Computed values

We ran r2SCAN on NaAl(AsO4)F (space group C2/c) and found that its heat of formation is -2.45 eV/atom.

We ran r2SCAN on SnZnCa (space group P63mc) and found that its heat of formation is -0.59 eV/atom.